First-principles data

[PBEsol] a single Ir adatom on Pt(111) under 1.5% of biaxial tension (remark: functionals disagree on its spin): distance to the nearest Pt atom (at the easiest hop's saddle) = 2.40 Å, height above the clean surface's outermost atom (at the easiest hop's saddle) = 1.66 Å, Bader charge (at the easiest hop's saddle) = 0.10 e, magnitude of its Hirshfeld spin moment (at the easiest hop's saddle) = 0.94 μB